Computed values

## Co2 Ti3(110) surface [No. 123], 8.3 Å thin film
r2SCAN results
remark: doubtful
specific surface energy: 2.14 J m-2

## Ca2 O3 Sc1 [No. 71]
r2SCAN results
lattice parameter a: 3.272 Å
unit-cell parameter b: 4.665 Å
length of lattice vector c: 9.931 Å
theoretical density: 3.793 g cm⁻³
average nearest-neighbour interatomic distance: 2.280 Å
minimum nearest-neighbour distance: 2.225 Å

## Ir3 La2 Ru1 [No. 194]
PBEsol results
N(E) within ~0.4 eV of E_F: 0.790 states/eV per atom

## SrHfB2C2 [P-3m1], neutral Sr vacancy, 24-atom cell, from the pure elements
LAK results
remark: doubtful: it includes the strain energy of another functional's geometry
formation energy: -2.43 eV

## Sc6RuP2 [P-62m]
HSE06 results
calculated energy band gap: 0.00 eV

## Mg1 Pd1 Ti1 [No. 129], neutral vacancy on the Mg sublattice, 54-site supercell
r2SCAN results
N(E) within ~0.4 eV of E_F: 0.532 states/eV per atom

## CuGa2AsSe2 [Cmc21]
PET-OMAD-S (machine-learned potential) results
formation energy per atom: -0.34 eV per atom

## Ag2 Al1 Mn2 S6, (010)-oriented slab, ~10 Å thick, indexed on the ordered crystal's axes
r2SCAN results
largest local magnetic moment (spin contribution): 3.583 μ_B

## Mg1 Sb2 Sr2(110) surface [No. 36], 9.2 Å thin film
HSEsol results
remark: doubtful: it includes the strain energy of another functional's geometry
specific surface energy: 0.83 J m-2

## Cr1 Ge1 Zr1 [No. 157], neutral vacancy on the Zr sublattice, 27-site supercell
PBEsol+DMFT results
long-time d-shell moment in the paramagnet (maximum over sites): 3.190 μ_B
maximum instantaneous local moment of a d shell: 3.541 μ_B

## ordered Rb2Cd0.5Zn0.5Sn [No. 12], In substitutional on Cd, 25% In-doped
HSE06 results
calculated largest eigenvalue gap in the neighborhood of the Fermi level: 0.404 eV
calculated E_gap (HOMO-LUMO): 0.000 eV

## Cu1 Mn1 Sr1 Te3(010) surface [No. 11], 8.3 Å thin film
PBEsol results
WF: 4.12 eV